Computed values

K2AgF6 (No. 12) | HSE06 hybrid DFT | net spin moment: 0.00 μB/atom
LiMnO2 (No. 59) | r2SCAN meta-GGA | net spin moment: 0.00 μB/atom
MnPd4Cu3 (Im-3m) | r2SCAN meta-GGA | net spin moment: 0.00 μB/atom
TlGa4AsP4 (No. 1) | r2SCAN+rVV10 | net spin moment: 0.00 μB/atom
CdZn(OH)4 (No. 4) | r2SCAN+D4 | net spin moment: 0.00 μB/atom
RhTi2Te4 (No. 164) | r2SCAN+D4 | net spin moment: 0.08 μB/atom
Gd2Y3P4 (No. 12) | r2SCAN meta-GGA | net spin moment: 0.00 μB/atom
Ba2Nb3O9 (P4/mmm) | r2SCAN meta-GGA (remark: the magnetic order is undecided) | net spin moment: 0.03 μB/atom
BaNiC2 (No. 119) | r2SCAN meta-GGA | net spin moment: 0.00 μB/atom
BaAg2SnS4 (No. 23) | HSE06 hybrid DFT | net spin moment: 0.00 μB/atom
PdSe4 (No. 2) | r2SCAN+rVV10 | net spin moment: 0.00 μB/atom
KHTeO4 (No. 15) | r2SCAN meta-GGA | net spin moment: 0.00 μB/atom
Sc2ZrH6 (No. 139) | r2SCAN meta-GGA | net spin moment: 0.00 μB/atom
RbGaF3 (Fm-3m) | r2SCAN meta-GGA | net spin moment: 0.00 μB/atom
BaMgSiO4 (No. 173) | r2SCAN meta-GGA | net spin moment: 0.00 μB/atom
NaVO3 (Pnma) | GGA-PBE | net spin moment: 0.00 μB/atom
RbScHfO4 (No. 12) | HSE06 hybrid DFT | net spin moment: 0.00 μB/atom
RhPdAs (No. 189) | r2SCAN meta-GGA | net spin moment: 0.00 μB/atom
Ag3VO4 (No. 43) | r2SCAN meta-GGA | net spin moment: 0.00 μB/atom
YBi3O4S2 (Cm) | rev-vdW-DF2 | net spin moment: 0.00 μB/atom
orthorhombic BeSiN2 | r2SCAN+rVV10 | net spin moment: 0.00 μB/atom
(P3N3Br2Cl4)(Br2) (No. 8) | r2SCAN+D4 | net spin moment: 0.00 μB/atom
LiPdPtZn (No. 139) | r2SCAN+rVV10 | net spin moment: 0.00 μB/atom
IBr (No. 63) | optB86b-vdW | net spin moment: 0.00 μB/atom